DFT results

When a neutral missing O atom (V_O) in Y₃O (P6₃22, No. 182) (24-atom cell, Y-rich) is calculated with PBEsol, the defect formation enthalpy ΔH_f is 0.01 eV.